First-principles data

- Fr4RbBr5 (Immm): PET-MAD-S 1.6 (machine-learned potential) (remark: doubtful: it relaxed to a cell whose proportions differ from the given one's by over 8%) volume per atom 49 Å³ per atom
- intermetallic CrRh<sub>4</sub>CuGa<sub>2</sub> (P4/mmm), Pb dopant on a Ga site (site 2 of 2), 1 out of 8: DFT-r2SCAN density of states within about 0.4 eV of the Fermi energy 0.534 states/eV per atom, electron spin polarization in an energy window around E<sub>F</sub> 3.96 %, total magnetization of the cell 0.521 μB, largest single-site spin moment (m<sub>max</sub>) 3.019 μB